low-density non-crystalline InGaZnO4 (mass density 4.75 g/cm³), Zn atom (bonded to 4 O at 1.90 to 2.10 Å), quenched structure 4, no defects
functional: r2SCAN meta-GGA
remark: such values missed their lab check; a learned potential made the glass
⁶⁷Zn C_Q: 16.1 MHz
asymmetry parameter η of the electric field gradient tensor: 0.89

amorphous SiO2 with 4.1 Si-CH3 per nm², O atom (in O4Ru; bonded to Ru; one of 2 alike) of reacted RuO4 (turned into CH3O4Ru (with CH3 from the slab, on Si)), coverage 0.69 per nm²
functional: r²SCAN ΔSCF on r²SCAN+rVV10 geometries
remark: not checked against measurements; one small patch, and a learned potential made the glass; other products may be lower
initial-state part of BE(O 1s) − BE(1s of Ru-bonded O in RuO4 gas): -1.14 eV